{"compound": "rock salt Al0.75Sc0.25N with Lu on 2.08% of the cation sites", "system": "stress-free, one quasi-random Al35Sc12LuN48 cell", "method": "r²SCAN+rVV10", "remark": "not checked against measurements", "lattice constant a [Å]": 4.188}
{"compound": "wurtzite Al0.67Sc0.33N containing 16.7 at.% yttrium relative to total cations", "system": "film orientation (0001), -1% biaxial strain, Al24Sc16Y8N48 simulation cell, one quasi-random structure", "method": "DFT (r2SCAN)", "remark": "not checked against measurements", "lattice constant a [Å]": 3.370, "lattice constant c [Å]": 5.110}
{"compound": "SiC", "space_group": "F-43m", "method": "RPBE", "lattice constant a [Å]": 4.399, "observed": "a = 4.348 Å (cubic)"}
{"compound": "wurtzite AlN containing 16.7 at.% gadolinium relative to total cations", "system": "film orientation (0001), -3% biaxial strain, Al40Gd8N48 simulation cell, one quasi-random structure", "method": "DFT (r2SCAN)", "remark": "not checked against measurements", "lattice constant a [Å]": 3.135, "lattice constant c [Å]": 5.227}
{"compound": "scandium-doped AlN, hexagonal BN-like polymorph with planarity enforced, 33.3% cation-site doping", "system": "lattice-matched in plane to wurtzite (0001), biaxially strained by +3%, one SQS supercell (Al32Sc16N48)", "method": "DFT (r2SCAN)", "remark": "not checked against measurements", "lattice constant a [Å]": 3.361, "lattice constant c [Å]": 4.369}
{"compound": "wurtzite AlN with Ca on 16.7% of the cation sites and Zr on 16.7% of the cation sites", "system": "stress-free, one quasi-random Al32Ca8Zr8N48 cell", "method": "DFT (LDA)", "remark": "not checked against measurements", "lattice constant a [Å]": 3.285, "lattice constant c [Å]": 5.086}
{"compound": "polar orthorhombic (Pca21) ZrO2 with N on 3.12% of the anion sites and compensating vacancies on 1.56% of the O sites", "system": "(001) film, biaxial misfit strain 0%, Zr32O61N2 computational cell", "method": "DFT (LDA)", "remark": "not checked against measurements", "lattice constant a [Å]": 5.208, "lattice constant b [Å]": 5.020, "lattice constant c [Å]": 5.050}
{"compound": "Mg-Mo co-doped wurtzite GaN with 6.25% Mg and 2.08% Mo on the cation sites", "system": "zero pressure, one Ga44Mg3MoN48 SQS", "method": "DFT (LDA)", "remark": "not checked against measurements", "lattice constant a [Å]": 3.170, "lattice constant c [Å]": 5.149}